First-principles data

Crystal; Space group; Theory; Calculated band gap [eV]
C₉H₉NO₂; P-1; r2SCAN+rVV10; 3.27
K3Tl(SeO4)2; P-3m1; HSE; 4.80